Computed values

crystal & symmetry & method & calculated minimum direct energy gap [eV] \\
\hline
BaReO3 & Pm-3m & r²SCAN & 1.60 \\